DFT results

| formula | symmetry | system | method | remark | result |
|---|---|---|---|---|---|
| bare Si(100), with buckled dimers (p(2×2)) | - | band of the antisymmetric N-C stretch of CH3 bonded to N (mixed with the skeletal bend at Si bonded to N and three Si; rock of CH3 bonded to N; one mode per cell) at the reacting site after the step SiMe3(NMe2) → SiMe3* + NMe2*, 1.2 nm² cell | r2SCAN+rVV10 | not checked against measurements; this method's intensities are noisy on Si and Ge, and weak ones by twofold or more; the product may have lower forms | absolute IR intensity A per cell (E-field perpendicular to the surface) 1.2 km/mol |
| surface obtained by adsorbing 1.7 HF per nm² on bare a-InGaZnO4 | - | 1.16 nm² cell | r2SCAN+rVV10 | a rebuilt layer, which a real surface needn't reach; one patch of a glass that a learned potential made | pre-modification mean Bader charge of surface Ga that becomes bonded to 1 added F 1.91 e; average Bader charge on surface Ga atoms with 1 added F, after surface modification 1.99 e; average backbond length to O before the modification for surface Ga bound to 1 of the added F (intact backbonds only) 1.873 Å; dbb(Ga–O), mean over intact back bonds, after modification, surface Ga bonded to 1 added F 1.876 Å |
| 2-atom tantalum nucleus on α-cristobalite SiO2(101) bearing 4.9 single (non-geminal) silanols per nm² | - | lowest heaped or upright form | r2SCAN+rVV10 | - | minimum Ta-Ta interatomic distance in the cluster 2.22 Å; shortest adsorbate–O(surface) distance 2.18 Å; net Bader charge of the cluster 0.24 e; ms of the cluster (Hirshfeld, net) 1.8 μB; E_adh (vs. isolated cluster at its as-adsorbed geometry, positive if bound) 1.78 eV |
| a-SiCN:H with 39 at.% H (modeled as Si36N22C28H54) | - | one H2 molecule | r2SCAN on r2SCAN+rVV10 geometries | not checked against measurements; the glass is a bond-switching model; in some cells what the saddle joins is unconfirmed, or the top is approximate, as no saddle converged | median percolation barrier for permeation through 5 glass cells, each measured from the free gas 0.22 eV; overall diffusion barrier along the optimal minimum-energy path (MEP) through the glass, referenced to the lowest-energy site (5-cell median) 0.26 eV |
| uncovered (0001) face of ruthenium | - | C atom (bonded to 3 H and C) of intact adsorbed acetic acid, coverage 0.99 per nm² | r2SCAN+rVV10 | - | interatomic distance between bonded C and H atoms 1.09 Å; length of the C–C bond 1.49 Å; height h above the top non-H atom of the adsorbate-free slab 4.5 Å |
| aqueous conversion of [LaF(H2O)8]²⁺ (capped square antiprismatic, singlet) to [LaF(H2O)6]²⁺ (capped trigonal prismatic, singlet) | - | balanced by liquid water | PBE0-D3(BJ)/SMD//B3LYP-D4 with no outer waters | not checked against measurements | standard ΔG at 25 °C -12.2 kJ/mol |
| uncovered (0001) face of cobalt | - | surface Co atom (bonded to 9 Co, and to Si of the adsorbate; 0.1 Å above the adsorbate-free surface's top heavy atom; one of 2 alike) beside reacted SiHMe3 (split into C3H9Si (on Co) and H (on Co)), coverage 1.19 per nm² | r2SCAN+rVV10 | other products may be lower | shortest Co-Co bond distance 2.43 Å; longest Co–Co bond 2.50 Å; distance from surface Co to the bonded Si atom of the adsorbate 2.73 Å |
| CH3NCH(ads) → CH3N(ads) + CH(ads) on C49-TiSi2(021) (Si termination, a < c < b) | - | - | RPBE//rev-vdW-DF2 | not checked against measurements | reaction energy at infinite separation of the adsorbed species -0.83 eV |
| TiO2:Zn (rutile, 2 Zn_Ti + 2 V_O in 8 f.u.) | - | lowest arrangement found, stress-free, space group P1, the ideal rutile cell's axes a ≤ b | PBEsol on r2SCAN+rVV10 geometries | not checked against measurements; the rutile cell is probably only metastable | average a-axis dynamical effective charge of oxygen -2.63 e; average Z*bb(O) -2.62 e; mean Born effective charge Z*cc of O -2.87 e |
| amorphous Al2O3 with 7.2×10¹⁴ OH/cm² | - | inhibitor layer of phenol (bound by phenol + OH* → C6H5O* + H2O), 1.11 nm² cell | optB88-vdW//r2SCAN+rVV10 | r2SCAN+rVV10 missed its lab check on layers' densities and losses; one patch of a glass that a learned potential made; the slab has a lower form | number of molecules per unit area at saturation (until sites run out or further molecules gain over 0.7 eV less than the first) 3.6 molecules per nm² |
| wurtzite AlN co-doped with Zn (4.17% of cation sites) and Zr (4.17% of cation sites) | - | stress-free, one quasi-random Al44Zn2Zr2N48 cell, single domain | r2SCAN+rVV10 | this method missed its lab check | d33 piezoelectric coefficient 6.4 pm/V; d31 piezoelectric coefficient -2.6 pm/V; d15 piezoelectric coefficient -2.9 pm/V; film piezoelectric modulus d33,f under substrate clamping, along c 4.70 pm/V |
| C | Fd-3m | interstitial Si, neutral, 2 unpaired electrons | DFT-HSE06 | from a small supercell, whose images affect the defect strongly | Si self-force constant along the softest principal axis 42.3 eV/Å²; on-site IFC of Si (intermediate axis) 50.7 eV/Å²; maximum principal value of the onsite force-constant tensor Φii of the silicon atom 58.0 eV/Å² |
| vacuum-separated Hf0.5Zr0.5O2 (110) slab containing 2 cation planes and constructed from the tetragonal structure (space group P42/nmc) | - | indexed on a 3.6 × 3.6 × 5.2 Å cell, Hf and Zr in alternate planes, bare, held to its symmetry | one-shot HSE06 on r2SCAN+rVV10 orbitals and geometries | this method missed its lab check; keeps its phase only while its symmetry is held; the k-mesh can miss a band edge | E_vac − E_VBM(bulk) averaged over both surfaces 9.45 eV |
| amorphous HfO2 with a starting OH coverage of 6.7 nm⁻² and an adsorbed HCl loading of 5.0 nm⁻² | - | 1.20 nm² cell | r2SCAN+rVV10 | a rebuilt layer, which a real surface needn't reach; from a provisional projection; one patch of a glass that a learned potential made | mean Cl-Hf ICOHP for added chlorine bonded to 1 Hf -2.96 eV; mean Cl-Hf bond order (ICOBI) for added Cl bonded to 1 Hf 0.47 |
| the gas-phase dissociative ionization e⁻ + ZrF2(NMe2) → ZrF(NMe2) + F⁺ + 2 e⁻ | - | - | CCSD(T)//ωB97X-D3(BJ) | not checked against measurements; a ground state's spin is unsure | 0 K thermochemical limit for the reaction 24.41 eV |
| intact O2 molecule in the interstitial space of amorphous In–Ga–Zn oxide (In/Ga/Zn = 1/1/2) | - | charge 0, as a triplet O2 molecule, with O bonded to no metal, and O bonded to no metal | DFT-r2SCAN | a learned potential made the glass | length of the O-O bond 1.207 Å; highest harmonic vibrational frequency of the defect atoms (host fixed) 1554 cm^-1; mean Bader charge on those oxygen atoms -0.07 e |
| clean RuAl(110) | - | Cl atom (bonded to Si, and to Ru of the surface; one of 2 alike) of intact adsorbed SiMe2Cl2, coverage 1.00 per nm² | r2SCAN+rVV10 | at best metastable, as a reacted form is lower | interatomic distance between bonded Cl and Si atoms 2.08 Å; Cl–Ru(surf) bond length 2.61 Å; height h above the top non-H atom of the adsorbate-free slab 2.7 Å |
| amorphous Al2O3 film on amorphous In3GaZn2O8 | - | Al atom (bonded to 4 O at 1.69 to 1.99 Å; 3.2 Å from the defect's centre; 1.2 Å into the amorphous Al2O3 from the interface) at an O vacancy with added 2 H (charge +4; 0.3 Å into the amorphous In3GaZn2O8 from the interface) in a stack | PBEsol ΔSCF on HSE06 geometries | atoms' shifts narrowly missed their lab check; one small model of the interface; includes a wider rearrangement of the stack; the passivant doesn't stay bonded at the defect; a lower structure may be missing; the frozen core made Al's shifts 12% off in test molecules | Al 2p core-electron binding energy shift (ΔCEBE), zeroed at the interior average of the amorphous Al2O3 film without the defect 1.15 eV; initial-state component of the Al 2p binding-energy shift, referenced to the average peak position inside the pristine a-Al2O3 1.17 eV; ΔBE(Al 2p), final-state component, w.r.t. avg. BE inside defect-free a-Al2O3 -0.02 eV |
| beta-trisilicon tetranitride | P6_3/m, no. 176 | substitutional C on the Si site neighboring H at an interstitial site, charge 0, spin 1/2, about Cs symmetry | r2SCAN on HSE06 geometries | this charge is never the stable one | sum of C atomic spin populations 0.62 electrons; sum of H atomic spin populations 0.01 electrons; sum of N atomic spin populations 0.26 electrons; sum of Si atomic spin populations 0.10 electrons |
| gas-phase reaction [GaHMe2]2 → 2 GaHMe2 | - | - | a collision-limit estimate on CCSD(T)//PBE0-D3(BJ) | not checked against measurements | log10 of the upper-bound first-order rate constant (s⁻¹) in the high-pressure limit at 200 °C 7.8; log10 of the upper-bound first-order rate constant (s⁻¹) in the high-pressure limit at 300 °C 9.8; log10 of the upper-bound first-order rate constant (s⁻¹) in the high-pressure limit at 400 °C 11.1 |
| reactant complex of the gas-phase reaction RuCp2 + SiH(OSiH3)3 → RuHCp + Si(OSiH3)3(cyclo[CHCHCHCHCH]) | - | singlet; second reactant: a molecular model of a hydride; surface modeled: silica | ωB97X-D3(BJ) | - | S − ΣS(free reactants) at 298 K, 1 bar -182.2 J/(mol K); length of the additional Ru-Si bond between the two reactants 2.33 Å; Mayer bond order for the additional inter-reactant Ru-Si bond 0.71; Hirshfeld charge of the first reactant fragment 0.28 e |
| Ti3SiC2 | P63/mmc | - | DFT-PBEsol | not checked against measurements | total EPC strength λ 0.284; λtr (∥ a) 0.314; transport electron-phonon coupling strength λtr for current along c 0.328; ω_log 33.5 meV |
| Mo | Im-3m | C trapped at a vacancy, C next to 5 Mo, including the vacancy's formation, C taken from CH4 with release of H2 | PBEsol on rescaled r2SCAN geometries | not checked against measurements | energy of solution ΔE_sol (ZPE not included) 3.96 eV; solution energy E_sol with r²SCAN ZPE 3.41 eV |
| Zr (zirconium) | P6_3/mmc, no. 194 | 1/3[-12-10](10-10) slip, under 2% compressive biaxial strain in the plane | PBEsol on r2SCAN geometries | not checked against measurements | unstable SFE with out-of-plane relaxation only 85.5 mJ/m² |